DFT results

Within HSE06, the (001) surface plane of TaRh [P4/nmm] (thickness t = 6.0 Å) (remark: doubtful) is found to have a density of states within about 0.2 eV of the Fermi level of 0.680 states/eV per atom.
The (112̄0) surface plane of TiNb₃C₂As₂ [P3m1] (thickness t = 4.9 Å) was studied in r2SCAN, where its density of states within about 0.2 eV of the Fermi level equals 0.477 states/eV per atom.
Within TASK, the (001) surface plane of Pd₂AuCu₂ [C2/m] (thickness t = 12.9 Å) (remark: doubtful) is found to have a density of states within about 0.2 eV of the Fermi level of 0.276 states/eV per atom.
The (111) surface plane of Ti₆Al₂C [Fm3̄m] (thickness t = 18.9 Å) was studied in rev-vdW-DF2, where its density of states within about 0.2 eV of the Fermi level equals 1.382 states/eV per atom, its spin polarisation near the Fermi level equals 0.21 % and its largest spin moment on one atom equals 0.412 μB.
The (100) surface plane of WCoNi₂ [I4/mmm] (thickness t = 3.5 Å) was studied in PBEsol, where its density of states within about 0.2 eV of the Fermi level equals 1.410 states/eV per atom.
The (112̄0) surface plane of In₂AuCoSb₂ [R3̄m] (thickness t = 4.4 Å) was studied in HSE06, where its density of states within about 0.2 eV of the Fermi level equals 0.357 states/eV per atom.
Within r2SCAN+D3(BJ), the (100) surface plane of Sr₂MgIn₂ [P4/mbm] (thickness t = 15.8 Å) is found to have a density of states within about 0.2 eV of the Fermi level of 0.741 states/eV per atom.
Within HSE06, PdCo₃SiGe₃ [Cm] is found to have a density of states within about 0.2 eV of the Fermi level of 0.270 states/eV per atom.
The (11-20) surface of ZnNbF6 [P312] (7.5 Å film) was studied in HSEsol, where its density of states within about 0.2 eV of the Fermi level equals 0.605 states/eV per atom.
The (100) surface plane of Y₂Pd₂In [P4/mbm] (thickness t = 7.7 Å) was studied in optB86b-vdW, where its density of states within about 0.2 eV of the Fermi level equals 0.671 states/eV per atom.
Within r2SCAN, the (010) surface of La5FeAg2 [Pbam] (18.3 Å film) is found to have a density of states within about 0.2 eV of the Fermi level of 1.012 states/eV per atom.
The (101) surface plane of Ti₃Pd₂ [P4/mmm] (thickness t = 8.4 Å) was studied in r2SCAN, where its density of states within about 0.2 eV of the Fermi level equals 0.893 states/eV per atom, its spin polarisation near the Fermi level equals 28.46 % and its largest spin moment on one atom equals 1.303 μB.
The (110) surface plane of CrMn₂Ni [Fm3̄m] (thickness t = 4.0 Å) was studied in r2SCAN, where its density of states within about 0.2 eV of the Fermi level equals 0.754 states/eV per atom, its spin polarisation near the Fermi level equals -18.13 % and its largest spin moment on one atom equals 4.029 μB.
The (10-10) surface of Pd5Sn [R32] (5.5 Å film) was studied in HSE06, where its density of states within about 0.2 eV of the Fermi level equals 0.475 states/eV per atom.
The (101) surface plane of Zr₅Ga₃ [I4/mcm] (thickness t = 11.9 Å) was studied in PBEsol, where its density of states within about 0.2 eV of the Fermi level equals 1.204 states/eV per atom.
Within SCAN+rVV10, the (100) surface of MgNiP [P4/nmm] (11.3 Å film) is found to have a density of states within about 0.2 eV of the Fermi level of 0.568 states/eV per atom.
Within PBEsol, a (001) slab of RhPt₂Bi₄ (ca. 12 Å thick, in the ordered crystal's own setting, outermost Bi sites occupied by Sn) is found to have a density of states within about 0.2 eV of the Fermi level of 0.587 states/eV per atom.
A (100) slab of SrAu₅Zn (thickness of about 11 Å, with substitution of the outermost Au by Ag) was studied in HSE06, where its density of states within about 0.2 eV of the Fermi level equals 0.324 states/eV per atom.
The (010) surface plane of Mg₅Rh₆Te [Cmmm] (thickness t = 19.7 Å) was studied in r2SCAN, where its density of states within about 0.2 eV of the Fermi level equals 0.355 states/eV per atom.
The (0001) surface plane of Bi₃Se₃O [P6₃/m] (thickness t = 12.1 Å) was studied in PBEsol, where its density of states within about 0.2 eV of the Fermi level equals 0.427 states/eV per atom.
The (100) surface of TiCu4 [I4/m] (5.8 Å film) was studied in LDA, where its density of states within about 0.2 eV of the Fermi level equals 0.871 states/eV per atom.
Within PBEsol, the (100) surface plane of GdCuGa₃ [I4mm] (thickness t = 4.1 Å) (remark: doubtful) is found to have a density of states within about 0.2 eV of the Fermi level of 0.499 states/eV per atom.
ordered PtGe₀.₅Sn₀.₅ [Pmmn] was studied in PBEsol, where its density of states within about 0.2 eV of the Fermi level equals 0.364 states/eV per atom.
YbCr2Si2 [I4/mmm] was studied in LDA (remark: 4f moments left out), where its density of states within about 0.2 eV of the Fermi level equals 1.039 states/eV per atom, its spin polarisation near the Fermi level equals 10.92 % and its largest spin moment on one atom equals 0.089 μB.